Simulation summary

HSE03 gives a sheet of CuI a conduction band minimum below the vacuum level of 2.33 eV.
MEAM (force field) gives MnFeNi (space group I4mm) a bulk modulus K of 161 GPa.
rev-vdW-DF2 predicts that Lu$_2$Au$_2$SnGe (space group P3m1) (SL with (m, n) = (2, 2)) has a mean atomic volume of 21.4 Å3/atom.
PBE+D4 predicts that an isolated sheet of InSe (indium(II) selenide) has a formation enthalpy of -0.43 eV per atom.
LDA predicts that Al$_3$PAs$_2$ (space group Imm2) (remark: doubtful: it includes the strain energy of another functional's geometry) has a formation enthalpy of -0.54 eV per atom.
PBEsol predicts that In2AlGaN4 (space group Pm) (1 + 1 superlattice) has a mean bond length at the Ga site for 4-fold coordination of 1.957 angstrom and a mean bond length at the Al site for 4-fold coordination of 1.915 angstrom.
PBE+D3(BJ) predicts that a sheet of Bi2Se3 (two layers, turned 180°, Se over Bi) has a computed minimum direct band gap of 0.576 eV.
LDA gives an isolated sheet of GaSe (gallium monoselenide) (bilayer, one layer rotated by 180°, Se directly above Ga) a computed VBM–CBM gap of 1.34 eV.